Relaxed structures from a DFT study of these cases:
- a 2-atom Zn cluster on TiN(111), with a full layer of F in the places of the next N
- a single Zn adatom on TiN(111), with a full layer of F in the places of the next N
- a 3-atom Zn cluster on TiN(111), with a full layer of F in the places of the next N
- a 4-atom Zn cluster on TiN(111), with a full layer of F in the places of the next N
- a 5-atom Zn cluster on TiN(111), with a full layer of F in the places of the next N
- a 6-atom Zn cluster on TiN(111), with a full layer of F in the places of the next N

They can include metastable forms and reference structures, such as a clean host or a free molecule. Learned potentials proposed many of the starting structures, and made any amorphous part.

A slab (F12N36O12Ti48Zn4), relaxed in r2SCAN+rVV10 with the first 48 atoms held:
112
Lattice="10.3475 0 0 -5.1737 8.9612 0 0 0 27.9" pbc="T T F"
O 1.725 0 2
O 6.898 0 2
O -0.862 1.494 2
O 4.311 1.494 2
O 1.725 2.987 2
O 6.898 2.987 2
O -0.862 4.481 2
O 4.311 4.481 2
O -3.449 5.974 2
O 1.725 5.974 2
O -0.862 7.468 2
O 4.311 7.468 2
Ti 3.449 0 2.95
Ti 8.623 0 2.95
Ti 0.862 1.494 2.95
Ti 6.036 1.494 2.95
Ti -1.725 2.987 2.95
Ti 3.449 2.987 2.95
Ti 0.862 4.481 2.95
Ti 6.036 4.481 2.95
Ti -1.725 5.974 2.95
Ti 3.449 5.974 2.95
Ti -4.312 7.468 2.95
Ti 0.862 7.468 2.95
N 0 0 4.17
N 5.174 0 4.17
N 2.587 1.494 4.17
N 7.761 1.494 4.17
N 0 2.987 4.17
N 5.174 2.987 4.17
N -2.587 4.481 4.17
N 2.587 4.481 4.17
N 0 5.974 4.17
N 5.174 5.974 4.17
N -2.587 7.468 4.17
N 2.587 7.468 4.17
Ti 1.725 0 5.389
Ti 6.898 0 5.389
Ti -0.862 1.494 5.389
Ti 4.311 1.494 5.389
Ti 1.725 2.987 5.389
Ti 6.898 2.987 5.389
Ti -0.862 4.481 5.389
Ti 4.311 4.481 5.389
Ti -3.449 5.974 5.389
Ti 1.725 5.974 5.389
Ti -0.862 7.468 5.389
Ti 4.311 7.468 5.389
N 3.448 -0.001 6.622
N 8.622 0 6.624
N 0.863 1.493 6.628
N 6.037 1.493 6.626
N 3.448 2.987 6.623
N 8.622 2.986 6.622
N 0.864 4.48 6.626
N 6.037 4.481 6.628
N -1.726 5.974 6.623
N 3.448 5.973 6.622
N -4.31 7.467 6.626
N 0.863 7.468 6.628
Ti 5.168 0.002 7.876
Ti 2.593 1.493 7.875
Ti 7.764 1.493 7.874
Ti -0.005 2.989 7.876
Ti 5.169 2.985 7.875
Ti -2.582 4.479 7.876
Ti 2.59 4.481 7.875
Ti -0.005 5.972 7.875
Ti 5.169 5.976 7.876
Ti -2.584 7.467 7.874
Ti 2.592 7.467 7.875
Ti 5.17 8.959 7.877
N 6.901 0.001 9.092
N 4.307 1.493 9.07
N 9.48 1.494 9.078
N 1.728 2.988 9.091
N 6.903 2.986 9.088
N -0.865 4.479 9.069
N 4.307 4.481 9.078
N -3.446 5.975 9.092
N 1.729 5.971 9.089
N -0.868 7.468 9.078
N 4.308 7.466 9.07
N -3.446 8.959 9.09
Ti 3.461 0.006 10.17
Ti 0.848 1.491 10.171
Ti 6.016 1.5 10.166
Ti -1.708 2.994 10.173
Ti 3.467 2.982 10.171
Ti 0.841 4.482 10.171
Ti 6.023 4.478 10.17
Ti -1.707 5.965 10.171
Ti 3.465 5.98 10.173
Ti 0.85 7.461 10.165
Ti 6.015 7.469 10.172
Ti 3.469 8.954 10.171
F 0.008 0.002 11.434
F 2.583 1.498 11.413
F 7.754 1.492 11.404
F 0.004 2.985 11.432
F 5.177 2.988 11.438
F 2.584 4.48 11.402
F 7.755 4.479 11.414
F 0.003 5.976 11.437
F 5.178 5.97 11.432
F -2.588 7.462 11.401
F 2.577 7.468 11.416
F 0.009 8.958 11.434
Zn 5.865 1.306 14.273
Zn 0.693 7.65 14.262
Zn 3.29 8.904 14.295
Zn -1.854 8.951 14.313

A slab (F12N36O12Ti48Zn4), relaxed in r2SCAN+rVV10 with the first 48 atoms held:
112
Lattice="10.3475 0 0 -5.1737 8.9612 0 0 0 27.9" pbc="T T F"
O 1.725 0 2
O 6.898 0 2
O -0.862 1.494 2
O 4.311 1.494 2
O 1.725 2.987 2
O 6.898 2.987 2
O -0.862 4.481 2
O 4.311 4.481 2
O -3.449 5.974 2
O 1.725 5.974 2
O -0.862 7.468 2
O 4.311 7.468 2
Ti 3.449 0 2.95
Ti 8.623 0 2.95
Ti 0.862 1.494 2.95
Ti 6.036 1.494 2.95
Ti -1.725 2.987 2.95
Ti 3.449 2.987 2.95
Ti 0.862 4.481 2.95
Ti 6.036 4.481 2.95
Ti -1.725 5.974 2.95
Ti 3.449 5.974 2.95
Ti -4.312 7.468 2.95
Ti 0.862 7.468 2.95
N 0 0 4.17
N 5.174 0 4.17
N 2.587 1.494 4.17
N 7.761 1.494 4.17
N 0 2.987 4.17
N 5.174 2.987 4.17
N -2.587 4.481 4.17
N 2.587 4.481 4.17
N 0 5.974 4.17
N 5.174 5.974 4.17
N -2.587 7.468 4.17
N 2.587 7.468 4.17
Ti 1.725 0 5.389
Ti 6.898 0 5.389
Ti -0.862 1.494 5.389
Ti 4.311 1.494 5.389
Ti 1.725 2.987 5.389
Ti 6.898 2.987 5.389
Ti -0.862 4.481 5.389
Ti 4.311 4.481 5.389
Ti -3.449 5.974 5.389
Ti 1.725 5.974 5.389
Ti -0.862 7.468 5.389
Ti 4.311 7.468 5.389
N 3.447 0.001 6.623
N 0.864 1.493 6.624
N 6.036 1.493 6.631
N -1.726 2.989 6.623
N 3.448 2.984 6.623
N 0.862 4.48 6.631
N 6.038 4.479 6.623
N -1.726 5.972 6.623
N 3.447 5.976 6.624
N -4.312 7.467 6.631
N 0.865 7.467 6.624
N 3.447 8.958 6.623
Ti 10.342 0.008 7.875
Ti 2.586 1.493 7.872
Ti 7.77 1.492 7.874
Ti -0.005 2.979 7.877
Ti 5.168 2.994 7.876
Ti -2.587 4.48 7.872
Ti 2.596 4.479 7.875
Ti -0.006 5.982 7.874
Ti 5.169 5.966 7.875
Ti -2.578 7.467 7.876
Ti 2.586 7.467 7.874
Ti -0.005 8.953 7.876
N -0.862 1.494 9.047
N 4.312 4.478 9.047
N -0.865 7.467 9.047
N 1.728 0.007 9.095
N 4.302 1.493 9.092
N 1.73 2.979 9.093
N 6.903 2.994 9.095
N -0.872 4.481 9.092
N -3.445 5.966 9.092
N 1.728 5.981 9.095
N 4.302 7.467 9.093
N 1.729 8.953 9.093
Ti 8.644 0.037 10.174
Ti 0.822 1.496 10.174
Ti 6.034 1.49 10.168
Ti -1.703 2.953 10.174
Ti 3.468 3.02 10.175
Ti 0.861 4.478 10.168
Ti 5.996 4.483 10.174
Ti 3.473 5.936 10.173
Ti -1.706 6.007 10.175
Ti 0.817 7.47 10.173
Ti 6.034 7.465 10.168
Ti -1.703 8.928 10.174
F 5.178 0.012 11.442
F 2.586 1.492 11.378
F 7.747 1.496 11.438
F 0.006 2.998 11.44
F 5.18 2.975 11.437
F 2.573 4.477 11.438
F 7.76 4.479 11.378
F 0.003 5.961 11.439
F 5.183 5.983 11.442
F -2.601 7.467 11.436
F 2.586 7.466 11.361
F -5.166 8.95 11.438
Zn 1.732 6.251 14.404
Zn 4.084 7.349 14.408
Zn 1.957 8.837 14.406
Zn 2.588 7.478 16.537

A slab (F12N36O12Ti48Zn4), relaxed in r2SCAN+rVV10 with the first 48 atoms held:
112
Lattice="10.3475 0 0 -5.1737 8.9612 0 0 0 27.9" pbc="T T F"
O 1.725 0 2
O 6.898 0 2
O -0.862 1.494 2
O 4.311 1.494 2
O 1.725 2.987 2
O 6.898 2.987 2
O -0.862 4.481 2
O 4.311 4.481 2
O -3.449 5.974 2
O 1.725 5.974 2
O -0.862 7.468 2
O 4.311 7.468 2
Ti 3.449 0 2.95
Ti 8.623 0 2.95
Ti 0.862 1.494 2.95
Ti 6.036 1.494 2.95
Ti -1.725 2.987 2.95
Ti 3.449 2.987 2.95
Ti 0.862 4.481 2.95
Ti 6.036 4.481 2.95
Ti -1.725 5.974 2.95
Ti 3.449 5.974 2.95
Ti -4.312 7.468 2.95
Ti 0.862 7.468 2.95
N 0 0 4.17
N 5.174 0 4.17
N 2.587 1.494 4.17
N 7.761 1.494 4.17
N 0 2.987 4.17
N 5.174 2.987 4.17
N -2.587 4.481 4.17
N 2.587 4.481 4.17
N 0 5.974 4.17
N 5.174 5.974 4.17
N -2.587 7.468 4.17
N 2.587 7.468 4.17
Ti 1.725 0 5.389
Ti 6.898 0 5.389
Ti -0.862 1.494 5.389
Ti 4.311 1.494 5.389
Ti 1.725 2.987 5.389
Ti 6.898 2.987 5.389
Ti -0.862 4.481 5.389
Ti 4.311 4.481 5.389
Ti -3.449 5.974 5.389
Ti 1.725 5.974 5.389
Ti -0.862 7.468 5.389
Ti 4.311 7.468 5.389
N 3.45 0.001 6.624
N 0.863 1.494 6.624
N 6.035 1.493 6.627
N -1.724 2.988 6.624
N 3.448 2.986 6.627
N 0.862 4.48 6.627
N 6.037 4.481 6.624
N -1.725 5.973 6.626
N 3.449 5.975 6.624
N -4.312 7.467 6.627
N 0.863 7.469 6.624
N 3.449 8.96 6.626
Ti 0.002 0.003 7.876
Ti 2.585 1.49 7.875
Ti 7.763 1.496 7.875
Ti -0.002 2.984 7.874
Ti 5.175 2.991 7.874
Ti 2.589 4.483 7.876
Ti 7.758 4.477 7.876
Ti 0.001 5.978 7.875
Ti 5.172 5.971 7.875
Ti -2.585 7.471 7.874
Ti 2.585 7.465 7.875
Ti -0.002 8.958 7.876
N 1.726 0.002 9.079
N -0.86 1.493 9.075
N 4.31 1.492 9.088
N 1.723 2.985 9.087
N 6.9 2.99 9.079
N -0.864 4.479 9.088
N 4.31 4.482 9.075
N 1.725 5.976 9.079
N 6.898 5.971 9.087
N -0.86 7.472 9.075
N 4.31 7.466 9.088
N 1.724 8.96 9.087
Ti 8.628 0.009 10.17
Ti 0.856 1.485 10.171
Ti 6.042 1.502 10.171
Ti 3.454 2.997 10.17
Ti 8.621 2.973 10.169
Ti 0.867 4.488 10.171
Ti 6.025 4.472 10.169
Ti -1.717 5.989 10.167
Ti 3.444 5.964 10.172
Ti -4.305 7.475 10.171
Ti 0.857 7.461 10.172
Ti -1.728 8.951 10.172
F 5.176 0.003 11.416
F 2.588 1.496 11.412
F 7.759 1.488 11.432
F 0.004 2.988 11.417
F 5.169 2.982 11.432
F -2.585 4.483 11.393
F 2.585 4.477 11.431
F 0.001 5.973 11.431
F 5.173 5.978 11.417
F -2.588 7.467 11.433
F 2.589 7.47 11.413
F 5.172 8.957 11.429
Zn -1.81 3.184 14.427
Zn 6.277 4.455 14.432
Zn -1.84 5.778 14.426
Zn -2.569 4.473 16.556

A slab (F12N36O12Ti48Zn4), relaxed in RPBE with the first 48 atoms held:
112
Lattice="10.3475 0 0 -5.1737 8.9612 0 0 0 27.9" pbc="T T F"
O 1.725 0 2
O 6.898 0 2
O -0.862 1.494 2
O 4.311 1.494 2
O 1.725 2.987 2
O 6.898 2.987 2
O -0.862 4.481 2
O 4.311 4.481 2
O -3.449 5.974 2
O 1.725 5.974 2
O -0.862 7.468 2
O 4.311 7.468 2
Ti 3.449 0 2.95
Ti 8.623 0 2.95
Ti 0.862 1.494 2.95
Ti 6.036 1.494 2.95
Ti -1.725 2.987 2.95
Ti 3.449 2.987 2.95
Ti 0.862 4.481 2.95
Ti 6.036 4.481 2.95
Ti -1.725 5.974 2.95
Ti 3.449 5.974 2.95
Ti -4.312 7.468 2.95
Ti 0.862 7.468 2.95
N 0 0 4.17
N 5.174 0 4.17
N 2.587 1.494 4.17
N 7.761 1.494 4.17
N 0 2.987 4.17
N 5.174 2.987 4.17
N -2.587 4.481 4.17
N 2.587 4.481 4.17
N 0 5.974 4.17
N 5.174 5.974 4.17
N -2.587 7.468 4.17
N 2.587 7.468 4.17
Ti 1.725 0 5.389
Ti 6.898 0 5.389
Ti -0.862 1.494 5.389
Ti 4.311 1.494 5.389
Ti 1.725 2.987 5.389
Ti 6.898 2.987 5.389
Ti -0.862 4.481 5.389
Ti 4.311 4.481 5.389
Ti -3.449 5.974 5.389
Ti 1.725 5.974 5.389
Ti -0.862 7.468 5.389
Ti 4.311 7.468 5.389
N 3.449 0 6.658
N 8.623 0.001 6.658
N 0.863 1.494 6.661
N 6.037 1.494 6.659
N -1.725 2.987 6.658
N 3.449 2.988 6.659
N 0.863 4.481 6.659
N 6.036 4.481 6.661
N -1.725 5.975 6.659
N 3.449 5.974 6.658
N -4.311 7.468 6.659
N 0.863 7.468 6.66
Ti 5.172 0.002 7.924
Ti 2.59 1.493 7.924
Ti 7.762 1.494 7.925
Ti -0.003 2.989 7.924
Ti 5.172 2.985 7.924
Ti -2.584 4.48 7.925
Ti 2.588 4.482 7.925
Ti -0.002 5.973 7.923
Ti 5.171 5.976 7.924
Ti -2.585 7.469 7.925
Ti 2.59 7.468 7.924
Ti 5.172 8.96 7.925
N -0.863 4.48 9.15
N 6.901 0.001 9.166
N 4.311 1.492 9.15
N 9.483 1.493 9.16
N 1.726 2.988 9.165
N 6.9 2.985 9.162
N 4.309 4.482 9.159
N -3.448 5.976 9.165
N 1.727 5.974 9.161
N -0.864 7.47 9.159
N 4.311 7.469 9.151
N -3.446 8.96 9.162
Ti 3.455 0.007 10.27
Ti 0.859 1.491 10.269
Ti 6.025 1.497 10.269
Ti -1.718 2.993 10.269
Ti 3.46 2.979 10.268
Ti 0.851 4.484 10.268
Ti 6.032 4.478 10.268
Ti -1.714 5.969 10.268
Ti 3.456 5.982 10.269
Ti 0.859 7.465 10.268
Ti 6.025 7.471 10.269
Ti 3.459 8.955 10.272
F 0.003 0.002 11.587
F 2.584 1.496 11.575
F 7.759 1.494 11.566
F 0.003 2.987 11.576
F 5.176 2.99 11.58
F -2.588 4.483 11.569
F 2.587 4.479 11.557
F 0.002 5.975 11.581
F 5.177 5.972 11.576
F -2.587 7.466 11.563
F 2.583 7.468 11.577
F 0.003 8.96 11.577
Zn 5.436 1.52 15.726
Zn 0.279 7.476 15.702
Zn 2.619 0.033 15.912
Zn 8.415 0.048 15.954

A slab (F12N36O12Ti48Zn4), relaxed in PBEsol with the first 48 atoms held:
112
Lattice="10.3475 0 0 -5.1737 8.9612 0 0 0 27.9" pbc="T T F"
O 1.725 0 2
O 6.898 0 2
O -0.862 1.494 2
O 4.311 1.494 2
O 1.725 2.987 2
O 6.898 2.987 2
O -0.862 4.481 2
O 4.311 4.481 2
O -3.449 5.974 2
O 1.725 5.974 2
O -0.862 7.468 2
O 4.311 7.468 2
Ti 3.449 0 2.95
Ti 8.623 0 2.95
Ti 0.862 1.494 2.95
Ti 6.036 1.494 2.95
Ti -1.725 2.987 2.95
Ti 3.449 2.987 2.95
Ti 0.862 4.481 2.95
Ti 6.036 4.481 2.95
Ti -1.725 5.974 2.95
Ti 3.449 5.974 2.95
Ti -4.312 7.468 2.95
Ti 0.862 7.468 2.95
N 0 0 4.17
N 5.174 0 4.17
N 2.587 1.494 4.17
N 7.761 1.494 4.17
N 0 2.987 4.17
N 5.174 2.987 4.17
N -2.587 4.481 4.17
N 2.587 4.481 4.17
N 0 5.974 4.17
N 5.174 5.974 4.17
N -2.587 7.468 4.17
N 2.587 7.468 4.17
Ti 1.725 0 5.389
Ti 6.898 0 5.389
Ti -0.862 1.494 5.389
Ti 4.311 1.494 5.389
Ti 1.725 2.987 5.389
Ti 6.898 2.987 5.389
Ti -0.862 4.481 5.389
Ti 4.311 4.481 5.389
Ti -3.449 5.974 5.389
Ti 1.725 5.974 5.389
Ti -0.862 7.468 5.389
Ti 4.311 7.468 5.389
N 3.449 0 6.611
N 8.623 0.001 6.612
N 0.863 1.494 6.614
N 6.037 1.493 6.613
N -1.725 2.987 6.611
N 3.448 2.988 6.612
N 0.863 4.48 6.613
N 6.036 4.481 6.614
N -1.725 5.974 6.612
N 3.449 5.974 6.611
N -4.311 7.468 6.613
N 0.863 7.468 6.614
Ti 5.171 0.002 7.849
Ti 2.591 1.494 7.848
Ti 7.762 1.494 7.848
Ti -0.002 2.989 7.849
Ti 5.172 2.986 7.849
Ti -2.584 4.48 7.85
Ti 2.588 4.482 7.85
Ti -0.002 5.973 7.848
Ti 5.171 5.976 7.849
Ti -2.585 7.469 7.849
Ti 2.59 7.468 7.849
Ti 5.173 8.96 7.851
N 4.31 1.494 9.043
N 9.483 1.495 9.05
N -0.863 4.48 9.042
N 4.309 4.482 9.049
N -0.865 7.469 9.049
N 4.311 7.467 9.043
N 1.726 -0.001 9.054
N 6.899 0.002 9.056
N 1.726 2.989 9.055
N 6.901 2.987 9.052
N -3.447 5.976 9.055
N 1.728 5.973 9.052
Ti 3.453 0.006 10.124
Ti 0.857 1.492 10.126
Ti 6.026 1.5 10.121
Ti -1.717 2.993 10.126
Ti 3.458 2.983 10.124
Ti 0.851 4.483 10.126
Ti 6.031 4.48 10.125
Ti -1.715 5.968 10.125
Ti 3.457 5.979 10.126
Ti 0.858 7.462 10.121
Ti 6.025 7.469 10.126
Ti 3.46 8.957 10.124
F 0.005 0.002 11.383
F 5.18 -0.001 11.386
F 2.586 1.499 11.377
F 7.756 1.493 11.37
F 0.002 2.987 11.381
F 5.174 2.989 11.387
F 2.586 4.481 11.367
F 7.758 4.481 11.375
F 0.001 5.976 11.388
F 5.176 5.973 11.382
F -2.586 7.464 11.368
F 2.581 7.469 11.379
Zn 5.833 1.33 14.323
Zn 0.72 7.667 14.323
Zn 8.48 0.076 14.376
Zn -1.85 8.928 14.379

A slab (F12N36O12Ti48Zn4), relaxed in RPBE with the first 48 atoms held:
112
Lattice="10.3475 0 0 -5.1737 8.9612 0 0 0 27.9" pbc="T T F"
O 1.725 0 2
O 6.898 0 2
O -0.862 1.494 2
O 4.311 1.494 2
O 1.725 2.987 2
O 6.898 2.987 2
O -0.862 4.481 2
O 4.311 4.481 2
O -3.449 5.974 2
O 1.725 5.974 2
O -0.862 7.468 2
O 4.311 7.468 2
Ti 3.449 0 2.95
Ti 8.623 0 2.95
Ti 0.862 1.494 2.95
Ti 6.036 1.494 2.95
Ti -1.725 2.987 2.95
Ti 3.449 2.987 2.95
Ti 0.862 4.481 2.95
Ti 6.036 4.481 2.95
Ti -1.725 5.974 2.95
Ti 3.449 5.974 2.95
Ti -4.312 7.468 2.95
Ti 0.862 7.468 2.95
N 0 0 4.17
N 5.174 0 4.17
N 2.587 1.494 4.17
N 7.761 1.494 4.17
N 0 2.987 4.17
N 5.174 2.987 4.17
N -2.587 4.481 4.17
N 2.587 4.481 4.17
N 0 5.974 4.17
N 5.174 5.974 4.17
N -2.587 7.468 4.17
N 2.587 7.468 4.17
Ti 1.725 0 5.389
Ti 6.898 0 5.389
Ti -0.862 1.494 5.389
Ti 4.311 1.494 5.389
Ti 1.725 2.987 5.389
Ti 6.898 2.987 5.389
Ti -0.862 4.481 5.389
Ti 4.311 4.481 5.389
Ti -3.449 5.974 5.389
Ti 1.725 5.974 5.389
Ti -0.862 7.468 5.389
Ti 4.311 7.468 5.389
N 3.448 0.002 6.658
N 0.865 1.494 6.658
N 6.036 1.494 6.666
N -1.726 2.99 6.658
N 3.448 2.985 6.658
N 0.862 4.481 6.666
N 6.038 4.481 6.658
N -1.726 5.972 6.658
N 3.448 5.976 6.658
N -4.311 7.468 6.666
N 0.865 7.468 6.658
N 3.448 8.959 6.658
Ti -0.005 0.008 7.923
Ti 2.587 1.494 7.926
Ti 7.771 1.493 7.923
Ti -0.005 2.979 7.924
Ti 5.169 2.995 7.924
Ti -2.587 4.481 7.926
Ti 2.596 4.48 7.923
Ti -0.005 5.983 7.923
Ti 5.169 5.966 7.923
Ti -2.577 7.468 7.924
Ti 2.587 7.469 7.927
Ti -0.005 8.953 7.923
N -0.862 1.494 9.121
N 4.311 4.481 9.121
N -0.862 7.468 9.121
N 1.729 0.007 9.174
N 4.303 1.494 9.173
N 1.729 2.98 9.173
N 6.902 2.994 9.174
N -0.87 4.481 9.173
N -3.445 5.967 9.173
N 1.729 5.981 9.174
N 4.303 7.468 9.173
N 1.729 8.954 9.173
Ti 8.644 0.037 10.273
Ti 0.82 1.495 10.273
Ti 6.036 1.492 10.27
Ti -1.703 2.951 10.273
Ti 3.47 3.024 10.273
Ti 0.862 4.48 10.27
Ti 5.993 4.483 10.274
Ti 3.472 5.938 10.274
Ti -1.703 6.011 10.273
Ti 0.82 7.469 10.274
Ti 6.035 7.467 10.27
Ti -1.702 8.925 10.273
F 2.587 1.494 11.527
F -2.587 4.481 11.527
F 2.587 7.468 11.525
F 5.18 0.011 11.594
F 7.749 1.494 11.593
F 0.006 2.998 11.594
F 5.18 2.978 11.591
F 2.575 4.481 11.592
F 0.006 5.965 11.593
F 5.18 5.985 11.595
F -2.598 7.468 11.592
F -5.167 8.952 11.592
Zn 1.641 6.186 15.863
Zn 4.194 7.308 15.868
Zn 1.945 8.957 15.866
Zn 2.589 7.481 18.144

A slab (F12N36O12Ti48Zn4), relaxed in PBEsol with the first 48 atoms held:
112
Lattice="10.3475 0 0 -5.1737 8.9612 0 0 0 27.9" pbc="T T F"
O 1.725 0 2
O 6.898 0 2
O -0.862 1.494 2
O 4.311 1.494 2
O 1.725 2.987 2
O 6.898 2.987 2
O -0.862 4.481 2
O 4.311 4.481 2
O -3.449 5.974 2
O 1.725 5.974 2
O -0.862 7.468 2
O 4.311 7.468 2
Ti 3.449 0 2.95
Ti 8.623 0 2.95
Ti 0.862 1.494 2.95
Ti 6.036 1.494 2.95
Ti -1.725 2.987 2.95
Ti 3.449 2.987 2.95
Ti 0.862 4.481 2.95
Ti 6.036 4.481 2.95
Ti -1.725 5.974 2.95
Ti 3.449 5.974 2.95
Ti -4.312 7.468 2.95
Ti 0.862 7.468 2.95
N 0 0 4.17
N 5.174 0 4.17
N 2.587 1.494 4.17
N 7.761 1.494 4.17
N 0 2.987 4.17
N 5.174 2.987 4.17
N -2.587 4.481 4.17
N 2.587 4.481 4.17
N 0 5.974 4.17
N 5.174 5.974 4.17
N -2.587 7.468 4.17
N 2.587 7.468 4.17
Ti 1.725 0 5.389
Ti 6.898 0 5.389
Ti -0.862 1.494 5.389
Ti 4.311 1.494 5.389
Ti 1.725 2.987 5.389
Ti 6.898 2.987 5.389
Ti -0.862 4.481 5.389
Ti 4.311 4.481 5.389
Ti -3.449 5.974 5.389
Ti 1.725 5.974 5.389
Ti -0.862 7.468 5.389
Ti 4.311 7.468 5.389
N 3.449 0.002 6.612
N 8.622 -0.001 6.612
N 0.864 1.494 6.612
N 6.036 1.494 6.615
N -1.725 2.989 6.612
N 3.449 2.986 6.612
N 0.863 4.481 6.615
N 6.038 4.481 6.612
N -1.725 5.973 6.612
N 3.449 5.976 6.612
N -4.311 7.468 6.615
N 0.864 7.468 6.612
Ti -0.003 0.006 7.849
Ti 2.587 1.494 7.849
Ti 7.768 1.494 7.849
Ti -0.003 2.982 7.849
Ti 5.171 2.993 7.85
Ti -2.586 4.482 7.849
Ti 2.594 4.481 7.849
Ti -0.003 5.98 7.849
Ti 5.171 5.969 7.849
Ti -2.58 7.468 7.85
Ti -0.003 8.956 7.849
Ti 2.587 7.469 7.851
N -0.862 1.494 9.033
N 4.312 4.481 9.033
N -0.862 7.468 9.033
N 1.727 0.004 9.058
N 4.308 1.494 9.057
N 1.727 2.984 9.057
N 6.901 2.991 9.057
N -0.866 4.481 9.057
N -3.447 5.971 9.057
N 1.727 5.978 9.058
N 4.307 7.468 9.057
N 1.727 8.958 9.057
Ti 8.634 0.019 10.127
Ti 0.841 1.494 10.126
Ti 6.036 1.493 10.124
Ti -1.714 2.969 10.126
Ti 3.46 3.006 10.126
Ti 0.863 4.481 10.124
Ti 6.015 4.482 10.126
Ti -1.713 5.993 10.126
Ti 3.461 5.956 10.128
Ti -4.312 7.468 10.124
Ti 0.841 7.469 10.128
Ti -1.713 8.944 10.126
F 5.175 0.005 11.388
F 2.587 1.494 11.356
F 7.756 1.496 11.388
F 0.002 2.991 11.387
F 5.177 2.984 11.386
F -2.587 4.481 11.357
F 2.582 4.481 11.387
F 0.002 5.97 11.388
F 5.177 5.978 11.389
F -2.591 7.469 11.386
F 2.587 7.468 11.354
F -5.17 8.958 11.387
Zn 1.733 6.242 14.85
Zn 1.952 8.834 14.85
Zn 4.088 7.349 14.851
Zn 2.589 7.474 16.971

A slab (F12N36O12Ti48Zn5), relaxed in r2SCAN+rVV10 with the first 48 atoms held:
113
Lattice="10.3475 0 0 -5.1737 8.9612 0 0 0 27.9" pbc="T T F"
O 1.725 0 2
O 6.898 0 2
O -0.862 1.494 2
O 4.311 1.494 2
O 1.725 2.987 2
O 6.898 2.987 2
O -0.862 4.481 2
O 4.311 4.481 2
O -3.449 5.974 2
O 1.725 5.974 2
O -0.862 7.468 2
O 4.311 7.468 2
Ti 3.449 0 2.95
Ti 8.623 0 2.95
Ti 0.862 1.494 2.95
Ti 6.036 1.494 2.95
Ti -1.725 2.987 2.95
Ti 3.449 2.987 2.95
Ti 0.862 4.481 2.95
Ti 6.036 4.481 2.95
Ti -1.725 5.974 2.95
Ti 3.449 5.974 2.95
Ti -4.312 7.468 2.95
Ti 0.862 7.468 2.95
N 0 0 4.17
N 5.174 0 4.17
N 2.587 1.494 4.17
N 7.761 1.494 4.17
N 0 2.987 4.17
N 5.174 2.987 4.17
N -2.587 4.481 4.17
N 2.587 4.481 4.17
N 0 5.974 4.17
N 5.174 5.974 4.17
N -2.587 7.468 4.17
N 2.587 7.468 4.17
Ti 1.725 0 5.389
Ti 6.898 0 5.389
Ti -0.862 1.494 5.389
Ti 4.311 1.494 5.389
Ti 1.725 2.987 5.389
Ti 6.898 2.987 5.389
Ti -0.862 4.481 5.389
Ti 4.311 4.481 5.389
Ti -3.449 5.974 5.389
Ti 1.725 5.974 5.389
Ti -0.862 7.468 5.389
Ti 4.311 7.468 5.389
N 3.449 0.001 6.624
N 8.623 0 6.624
N 0.863 1.493 6.624
N 6.036 1.494 6.625
N -1.725 2.987 6.624
N 3.449 2.987 6.625
N 0.863 4.481 6.625
N 6.036 4.481 6.625
N -1.725 5.974 6.624
N 3.45 5.974 6.624
N -4.312 7.468 6.625
N 0.862 7.468 6.624
Ti 0 0.001 7.875
Ti 5.173 0 7.874
Ti 2.587 1.494 7.876
Ti 7.761 1.493 7.875
Ti 0 2.987 7.871
Ti 5.174 2.988 7.872
Ti -2.587 4.48 7.874
Ti 2.587 4.481 7.875
Ti 0 5.974 7.875
Ti 5.174 5.974 7.876
Ti -2.587 7.468 7.871
Ti 2.587 7.467 7.872
N 1.724 0.001 9.081
N 6.899 0.001 9.082
N -0.862 1.492 9.08
N 4.31 1.493 9.081
N 1.726 2.986 9.083
N 6.899 2.988 9.081
N -0.863 4.482 9.081
N 4.31 4.481 9.081
N 1.725 5.973 9.082
N 6.897 5.974 9.082
N -0.861 7.469 9.08
N 4.312 7.467 9.082
Ti 0.86 1.494 10.172
Ti 6.033 1.498 10.168
Ti -1.72 2.985 10.165
Ti 3.453 2.987 10.172
Ti 0.862 4.477 10.167
Ti 6.031 4.477 10.168
Ti -1.727 5.98 10.164
Ti 3.448 5.975 10.171
Ti -4.31 7.471 10.171
Ti 0.866 7.469 10.166
Ti -1.728 8.959 10.169
Ti 3.451 8.958 10.17
F 0 0 11.422
F 5.174 0.001 11.416
F 2.587 1.492 11.417
F 7.759 1.494 11.416
F -0.001 2.991 11.423
F 5.176 2.985 11.424
F -2.58 4.48 11.421
F 2.585 4.479 11.419
F -0.005 5.975 11.424
F 5.173 5.978 11.418
F -2.585 7.464 11.424
F 2.586 7.468 11.421
Zn 8.185 2.73 14.304
Zn 6.426 4.81 14.277
Zn -1.281 5.267 14.258
Zn 1.351 5.725 14.293
Zn -0.4 7.805 14.312
